Calculated properties

crystal & case & theory & remark & H binding energy, interstitial reference 8.3 Å into the Si₀.₇₅Ge₀.₂₅ (positive = bound), E_F at the Si₀.₇₅Ge₀.₂₅ midgap [eV] & ΔE_b (positive if bound) with respect to H_i 8.3 Å deep in the Si₀.₇₅Ge₀.₂₅, E_F = E_CBM(Si₀.₇₅Ge₀.₂₅) [eV] \\
\hline
Si vacancy with added H near the interface of pseudomorphic Si0.75Ge0.25 on Si(001) & in the Si₀.₇₅Ge₀.₂₅, 3.4 Å away from interface 1 & HSE & one site in one model; not checked against measurements & 2.16 & 1.26 \\